{"compound": "Sr2HfSnO6", "space_group": "C2/m", "system": "F substituting for O (3-fold site), 4.17% F", "method": "WC", "remark": "doubtful", "total spin magnetic moment of the cell [μ_B]": 0.108, "largest local magnetic moment (spin contribution) [μ_B]": 0.036}
{"compound": "niobium vanadium nitride (NbVN2)", "space_group": "P3m1", "system": "(11-20)-oriented surface, 6.1-Å-thick slab", "method": "PBEsol", "electron affinity χ [eV]": 4.21}